With harmonic transition-state theory on r2SCAN+rVV10//rev-vdW-DF2, we obtain for cyclo[CH2CH2CH2CH2CHCH]* + * → cyclo[CH2CH2CH2CHCHCH]* + H* over Co(0001) (remark: the same calculation in rev-vdW-DF2 missed its lab check on barriers) a log₁₀ of the forward rate constant kf (s⁻¹) at 200 °C of 9.9, a log₁₀ of the forward rate constant kf (s⁻¹) at 300 °C of 10.5, a log₁₀ of the forward rate constant kf (s⁻¹) at 400 °C of 10.9, a base-10 logarithm of the per-site reverse rate constant in s⁻¹ at 300 °C and unit coverages of 8.3 and a log10 of the reactive uptake coefficient per gas-surface collision at T = 300 °C of 0.0.
Calculations on Al(CH3)ClF* → Al(CH3)F* + Cl* on Al/Rh-terminated RhAl(110) with harmonic transition-state theory on RPBE//rev-vdW-DF2 yield a log₁₀ of the forward rate constant kf (s⁻¹) at 200 °C of 10.4, a log₁₀ of the forward rate constant kf (s⁻¹) at 300 °C of 10.8, a log₁₀ of the forward rate constant kf (s⁻¹) at 400 °C of 11.1, a base-10 logarithm of the per-site reverse rate constant in s⁻¹ at 300 °C and unit coverages of 10.3 and a log10 of the reactive uptake coefficient per gas-surface collision at T = 300 °C of 0.0.
With harmonic transition-state theory on r2SCAN+rVV10//rev-vdW-DF2, we obtain for the reaction Mo(N(CH3)2)4(NH)* → Mo(N(CH3)2)3(NH)* + N(CH3)2* on Mo/N-terminated β-Mo2N(001) (remark: the same calculation in rev-vdW-DF2 missed its lab check on barriers) a log₁₀ of the forward rate constant kf (s⁻¹) at 200 °C of 9.3, a log₁₀ of the forward rate constant kf (s⁻¹) at 300 °C of 9.9, a log₁₀ of the forward rate constant kf (s⁻¹) at 400 °C of 10.4 and a base-10 logarithm of the per-site reverse rate constant in s⁻¹ at 300 °C and unit coverages of 0.3.
Calculations on the reaction RuCp2* + O* → Ru(Cp)* + cyclo[CH(O)CHCHCHCH]* on Ru(0001) with harmonic transition-state theory on optB88-vdW//rev-vdW-DF2 (remark: the same calculation in rev-vdW-DF2 missed its lab check on barriers; the path may rise further; only an estimate, as no saddle converged) yield a log10 of the site-normalized forward rate constant in s⁻¹ at unit coverages, 200 °C of -0.5, a log10 of the site-normalized forward rate constant in s⁻¹ at unit coverages, 300 °C of 1.7, a log10 of the site-normalized forward rate constant in s⁻¹ at unit coverages, 400 °C of 3.3 and a base-10 logarithm of the per-site reverse rate constant in s⁻¹ at 300 °C and unit coverages of -5.4.